First-principles data

PBE gives CaKP (P4/nmm, no. 129) a calculated density of 1.92 g/cm^3, an energy above the lowest-energy combination of other phases of -58 meV atom⁻¹ and an atomisation energy per atom of 2.90 eV/atom. r2SCAN predicts that ReCuBa$_{2}$O$_{6}$ (C2/c, no. 15) (non-spin-polarized) has a calculated density of 7.51 g/cm^3 and an atomisation energy per atom of 5.50 eV/atom. r2SCAN predicts that RhMnTlSe$_{3}$ (R3m, no. 160) has a calculated density of 7.08 g/cm^3, an energy above the lowest-energy combination of other phases of 41 meV atom⁻¹ and an atomisation energy per atom of 3.67 eV/atom. r2SCAN+rVV10 predicts that RuSb$_{2}$Te (P$\bar{1}$, no. 2) has a calculated density of 7.80 g/cm^3, an energy above the lowest-energy combination of other phases of -26 meV atom⁻¹ and an atomisation energy per atom of 4.00 eV/atom. r2SCAN predicts that double perovskite Ba2MnMoO6 (Fm-3m) has a calculated density of 6.32 g/cm^3, an energy above the lowest-energy combination of other phases of -21 meV atom⁻¹ and an atomisation energy per atom of 5.68 eV/atom. r2SCAN predicts that EuLiSb (Pnma, no. 62) has a calculated density of 5.95 g/cm^3, an energy above the lowest-energy combination of other phases of -90 meV atom⁻¹, an atomisation energy per atom of 3.22 eV/atom and a DOS at E$_{F}$ of 0.12 per eV per atom. r2SCAN gives Rh$_{5}$Ta$_{4}$Sb$_{5}$ (I$\bar{4}$, no. 82) a calculated density of 10.61 g/cm^3, an energy above the lowest-energy combination of other phases of -95 meV atom⁻¹ and an atomisation energy per atom of 5.70 eV/atom. r2SCAN+U gives Tl3Mo2F9 (R3m) a calculated density of 6.48 g/cm^3 and an energy above the lowest-energy combination of other phases of 63 meV atom⁻¹. r2SCAN+rVV10 predicts that VTa$_{5}$S$_{4}$ (Aem2, no. 39) (non-spin-polarized) has a calculated density of 10.26 g/cm^3 and an atomisation energy per atom of 6.76 eV/atom. r2SCAN+D3 gives BiSbS$_{3}$ (Pnma, no. 62) a calculated density of 5.73 g/cm^3 and an energy above the lowest-energy combination of other phases of 2 meV atom⁻¹. PBE predicts that Cr$_{2}$CsS$_{2}$ (I4/mmm, no. 139) has a calculated density of 4.52 g/cm^3, an energy above the lowest-energy combination of other phases of 119 meV atom⁻¹, an atomisation energy per atom of 3.72 eV/atom and a DOS at E$_{F}$ of 0.47 per eV per atom. PBE gives half-Heusler BiPdY (F$\bar{4}$3m, no. 216) a calculated density of 8.81 g/cm^3, an energy above the lowest-energy combination of other phases of -140 meV atom⁻¹, an atomisation energy per atom of 4.43 eV/atom and a DOS at E$_{F}$ of 0.015 per eV per atom. r2SCAN predicts that TlPd$_{6}$Ni (P4/mmm, no. 123) has a calculated density of 12.24 g/cm^3, an atomisation energy per atom of 4.00 eV/atom and a DOS at E$_{F}$ of 0.75 per eV per atom. PBE predicts that PtCs$_{2}$As$_{2}$ (Cmcm, no. 63) has a calculated density of 5.70 g/cm^3 and an atomisation energy per atom of 3.10 eV/atom. r2SCAN gives Co$_{2}$Ca$_{2}$Si (C2/c, no. 15) (non-spin-polarized) a calculated density of 4.17 g/cm^3, an atomisation energy per atom of 3.73 eV/atom and a DOS at E$_{F}$ of 0.69 per eV per atom. r2SCAN+D4 gives S$_{2}$O$_{3}$Cl$_{4}$ (P$\bar{1}$, no. 2) a calculated density of 2.09 g/cm^3 and an energy above the lowest-energy combination of other phases of 106 meV atom⁻¹. r2SCAN+rVV10 predicts that Mn$_{2}$MgSb$_{2}$ (P4$_{2}$/nmc, no. 137) has a calculated density of 4.73 g/cm^3 and an atomisation energy per atom of 3.12 eV/atom. r2SCAN+U predicts that CoGeO$_{3}$ (Fdd2, no. 43) has a calculated density of 5.66 g/cm^3. PBE gives VOBr (Pmmn, no. 59) a calculated density of 3.96 g/cm^3, an energy above the lowest-energy combination of other phases of 52 meV atom⁻¹, an atomisation energy per atom of 4.91 eV/atom and a DOS at E$_{F}$ of 0.86 per eV per atom. Measurements on VOBr (Pmmn) find a density of 4.53 g/cm³ (X-ray density). r2SCAN gives ZnCN$_{2}$ (I$\bar{4}$2d, no. 122) a calculated density of 3.35 g/cm^3, an energy above the lowest-energy combination of other phases of -131 meV atom⁻¹ and an atomisation energy per atom of 4.81 eV/atom. r2SCAN gives TaAlO$_{4}$ (Pnc2, no. 30) a calculated density of 7.45 g/cm^3, an energy above the lowest-energy combination of other phases of 40 meV atom⁻¹ and an atomisation energy per atom of 6.99 eV/atom. Experiment gives TaAlO4 (alumotantite, Pbcn) a density of 7.47 g/cm³. PBE gives AuK (Fm$\bar{3}$m, no. 225) a calculated density of 4.92 g/cm^3, an energy above the lowest-energy combination of other phases of 44 meV atom⁻¹ and an atomisation energy per atom of 2.21 eV/atom. r2SCAN+rVV10 predicts that YbBr$_{3}$ (R$\bar{3}$, no. 148) has a calculated density of 5.25 g/cm^3, an energy above the lowest-energy combination of other phases of -28 meV atom⁻¹ and an atomisation energy per atom of 3.54 eV/atom. As measured, it has a density of 5.117 g/cm³ (trigonal). r2SCAN gives SrLu2HfO6 (R3) a calculated density of 8.56 g/cm^3 and an atomisation energy per atom of 7.07 eV/atom.